With PBE0-D3(BJ)/SMD//B3LYP-D4 with no outer waters, we obtain for the formation of [TiO(C6H4O2)(OH)2]²⁻ and 2 H2O from [TiO(OH)4]²⁻ and C6H6O2 in aqueous solution (ligand, in any protonation state: catecholate) (remark: not checked against measurements, and ωB97M-V/SMD's mean absolute error on binding constants is 8.1 log units) a log10 of the equilibrium constant at 25 °C of 13.4. With r²SCAN, we obtain for oxygen vacancy (V_O) in amorphous indium gallium zinc oxide with In:Ga:Zn = 10:1:1 (independent structural model 2 with 177 atoms) (remark: a learned potential made the glass; not checked against measurements; the RPA puts such levels lower in energy) a transition level below conduction band (+2/0, between each charge's most stable site) of -0.72 eV. With B2GP-PLYP-D3(BJ)//ωB97X-D3(BJ), we obtain for gas-phase negative ion formation via e⁻ + PFCl2 → PCl2⁻ + F (remark: not checked against measurements) a thermochemical threshold energy at 0 K of 3.38 eV. Calculations on a freestanding 1.15-nm-diameter nanowire oriented along the [10-10] direction of elemental ruthenium (Ru) [P63/mmc] (36 atoms/cell) with r²SCAN (remark: magnetic here, unlike the bulk, perhaps spuriously; functionals differ widely on its moments) yield a density of states at the Fermi level of 1.13 states/(eV atom). With PBE0-D3(BJ), we obtain for the gas-phase reaction Al(nPr)3 → Al(nPr)2 + nPr a Al-C distance to the leaving ligand in the reactant of 1.972 Å, a total Wiberg-Mayer bond order to the leaving ligand of 0.81, a relaxed force constant of the bond that breaks of 212 N/m, a Bader charge on the leaving ligand in the reactant of -0.76 e and an electronic dissociation energy to unrelaxed fragments of 362 kJ/mol. Calculations on gaseous CoF2Cl (name: chlorodifluorocobalt) with CCSD(T)//ωB97X-D3(BJ) (remark: not checked against measurements; not a one-electron transition, so may not be a spectrum's first strong band) yield an anion vertical detachment energy of 4.67 eV. With ωB97X-D3(BJ), we obtain for the entrance-channel complex of the gas-phase ZrCl4 + H2O2 → Zr(OOH)Cl3 + HCl protolysis (calculated as a singlet) an entropy at 298 K and 1 bar relative to the separated reactants of -142.5 J/(mol K) and a total Hirshfeld charge on the first reactant's atoms of -0.15 e. Calculations on 4H-SiC:Bi (P63mc, 1.56% of Si sites, [Bi] = 7.6×10²⁰ cm⁻³) (dopants: neutral and periodic, site: quasi-cubic, neighbors: 4 C, lattice: undoped r2SCAN, site symmetry: 3m, SOC: off) with HSE06 on r²SCAN geometries (remark: not checked against measurements) yield a computed band gap of the undoped host of 3.136 eV. With HSE06-D3(BJ)//r²SCAN+rVV10, we obtain for the reaction O-H* + Sn(NMe2)4 → O-Sn(NMe2)3* + HNMe2 (first ligand exchange) on hydroxylated rutile SnO2(110) with terminal OH at 4.7 nm⁻² and bridging OH at 4.7 nm⁻² (1.29 nm² supercell) (remark: r2SCAN+rVV10 missed its lab check on barriers; a barrierless path may exist; sensitive to the slab's thickness) an activation barrier (from the adsorbed state) of 0.11 eV and a transition-state energy (relative to the separated reactants) of -1.02 eV. Calculations on C at the Ir(111)/N-terminated wurtzite AlN(000-1) coincidence interface (minimum-energy site, areal solute density 1/0.77 nm⁻², commensurate 4:3 surface cells, θ = 30°, ε(AlN) = 1%, 1%) with r²SCAN (remark: an idealized interface, with no sites tried inside the AlN) yield a shortest C-Ir distance from the solute of 1.91 Å, a Bader charge of the C solute of -0.44 e and a Voronoi volume of the C solute of 11.8 Å³. With transition-state theory on r²SCAN+rVV10, we obtain for the reaction GeH4 → GeH3* + H* on p(2×2) asymmetric-dimer structure of clean Ge(100) (cell footprint 1.28 nm², gas pressure set to 10 Pa) (remark: this method missed its lab check on sticking probabilities; a by-product's leaving isn't counted; a lower path may exist; the product can fall back, so it assumes a further step that takes 1 s) a log10 of the net rate per site in s⁻¹, ignoring competing reactions (150 °C) of -1.0, a log10 of the net rate per site in s⁻¹, ignoring competing reactions (250 °C) of -0.4, a log10 of the net rate per site in s⁻¹, ignoring competing reactions (350 °C) of -0.1 and a log10 of the net rate per site in s⁻¹, ignoring competing reactions (450 °C) of -0.7. Calculations on parallel bilayer MoSe2 on the sliding pathway with initial state AbA BcB and final state AbA CaC (out-of-plane pressure of 8 GPa, stacking labeled bottom to top, anions in uppercase) with rev-vdW-DF2 (remark: not checked against measurements; sensitive to the choice of valence shells) yield an energy of a shear domain wall (Frenkel-Kontorova model) of 1.791 eV/nm, an energy of a tensile domain wall (Frenkel-Kontorova model) of 2.861 eV/nm and a width of a tensile domain wall (Frenkel-Kontorova model) of 3.01 nm.